{"formula": "bare Ru(0001)", "case": "C atom (bonded to 2 H, N and C) of intact adsorbed (3-aminopropyl)triethoxysilane, coverage 0.63 per nm²", "xc": "PBEsol ΔSCF on r²SCAN+rVV10 geometries", "remark": "not checked against measurements", "core-level C 1s binding-energy shift (relative to C bonded to 2 H, N and C in gaseous APTES, after adding the adsorbate-free surface's work function) [eV]": 0.36}
{"formula": "bare (111)-oriented platinum surface", "case": "C atom (bonded to 2 H and C, and to Pt of the surface; one of 2 alike) of intact adsorbed C2H4, 0.94 nm⁻² coverage", "xc": "PBEsol ΔSCF on r²SCAN+rVV10 geometries", "remark": "not checked against measurements", "C 1s binding energy shift with respect to C bound to 2 H and another C in gaseous C2H4 (adsorbate-free surface's work function added) [eV]": -1.69}